Simulation summary

r2SCAN+rVV10 predicts that CuIn2SSe3 in P1 has an occupied Se 4p band center relative to the Fermi level of -2.50 eV, a S 3p orbital occupancy per atom of 4.7 and an occupied S 3p band center relative to the Fermi level of -2.79 eV.
r2SCAN+rVV10 predicts that LaAsTe in P4/nmm has an occupied As 4p band center relative to the Fermi level of -2.13 eV, a Te 5s orbital occupancy per atom of 1.7, an occupied Te 5s band center relative to the Fermi level of -10.29 eV, a Te 5p orbital occupancy per atom of 4.4 and an occupied Te 5p band center relative to the Fermi level of -1.95 eV.
r2SCAN+rVV10 gives Bi3La8SbTe4 in R-3m an occupied Bi 6p band center relative to the Fermi level of -2.34 eV, a Sb 5s orbital occupancy per atom of 1.5, an occupied Sb 5s band center relative to the Fermi level of -9.31 eV, a Sb 5p orbital occupancy per atom of 3.7, an occupied Sb 5p band center relative to the Fermi level of -2.47 eV and a Te 5s orbital occupancy per atom of 1.6.
r2SCAN+rVV10 gives AsSn5Te4 in I4 an occupied As 4p band center relative to the Fermi level of -2.88 eV, a Te 5s orbital occupancy per atom of 1.8, an occupied Te 5s band center relative to the Fermi level of -11.38 eV, a Te 5p orbital occupancy per atom of 4.3 and an occupied Te 5p band center relative to the Fermi level of -2.95 eV.
r2SCAN+rVV10 gives GeKSe4Yb in P21 an occupied Ge 4s band center relative to the Fermi level of -9.37 eV, a Ge 4p orbital occupancy per atom of 2.3, a Se 4p orbital occupancy per atom of 4.6 and an occupied Se 4p band center relative to the Fermi level of -1.93 eV.
r2SCAN+rVV10 gives La4SbAs2Se in P2/m an occupied Sb 5p band center relative to the Fermi level of -2.17 eV, an As 4s orbital occupancy per atom of 1.5, an occupied As 4s band center relative to the Fermi level of -10.45 eV, an As 4p orbital occupancy per atom of 3.8, an occupied As 4p band center relative to the Fermi level of -2.47 eV and a Se 4p orbital occupancy per atom of 4.6.
r2SCAN+rVV10 gives RbSe3SnSr in Cmcm an occupied Se 4p band center relative to the Fermi level of -2.86 eV.
r2SCAN+rVV10 gives As3La4Se in I4/mmm an occupied As 4p band center relative to the Fermi level of -2.38 eV, a Se 4p orbital occupancy per atom of 4.5 and an occupied Se 4p band center relative to the Fermi level of -4.08 eV.